Simulation summary

formula, space group, case, theory, remark, work function φ [eV]
Pd3La3Ge, -, "(010) film, about 9 Å thick (on the ordered crystal's own axes), with Lu for the outermost La", r2SCAN meta-GGA, -, 3.48
Nb3N, Pnma, "(100) surface, 13.7 Å film", HSE06 hybrid DFT, -, 3.58
Co3FeSc4 (100) surface, "I4/mmm, no. 139", 6.5 Å film, DFT (PBEsol), -, 4.05
PtFe2Ta (100) surface, "I-4m2, no. 119", 7.4 Å film, optB88-vdW, -, 4.33
NbRhAu, I4mm, "(110) surface, 7.1 Å film", WC, -, 4.96
Pd2MgSr (11-20) surface, "R-3m, no. 166", 9.0 Å film, BLYP, -, 3.19
Zn9CaSr2 (100) surface, "C2/m, no. 12", 9.0 Å film, r2SCAN meta-GGA, -, 2.94
IrRuSrSi2 (100) surface, "I-4m2, no. 119", 12.5 Å film, r2SCAN meta-GGA, -, 3.96
Nb, -, "(001) film, about 14 Å thick, with Ti for the outermost Nb", HSE12, doubtful, 4.04
Sn2AgPd, -, "(11-20) film, about 10 Å thick", BEEF-vdW, -, 4.61
ZnAg2Ca3 (110) surface, "P4/mmm, no. 123", 10.2 Å film, r2SCAN meta-GGA, -, 2.92
Y2TeSe (110) surface, "P4mm, no. 99", 5.8 Å film, vdW-DF3-opt1, -, 3.42